First-principles data

- O1 Zn1, O-site vacancy adjacent to a Cu-for-Zn substitution, charge +2, spin 1/2, about Cs symmetry, nucleus: Zn with 4 O at 1.95 to 2.01 Å, 3.15 Å from the atom with the most spin, mean of 2 alike: DD-PBE0 on HSE06 geometries (remark: the isotropic part lacks core polarization) isotropic ⁶⁷Zn hyperfine coupling a 0.65 MHz, axial ⁶⁷Zn hyperfine coupling b (A∥ = a + 2b) 0.75 MHz